Simulation summary

Q: What does RPBE give for the hafnium titanium nitride HfTiN<sub>2</sub> in P-3m1?
A: The calculated band gap is 0.00 eV.

Task: estimate the mBJ result for NaLi3Ta4O12 in R32.
Answer: calculated band gap 4.48 eV

Task: estimate the r2SCAN result for intermetallic RuRh (11-20) in R-3m (6.7 Å thin film).
Answer: calculated band gap 0.00 eV

Q: What does LDA give for a two-dimensional crystal of titanium tin selenide TiSn<sub>3</sub>Se<sub>8</sub> in P2/m (2L) (remark: doubtful: the gap is so narrow that the bands may be crossed or inverted)?
A: The calculated band gap is 0.09 eV.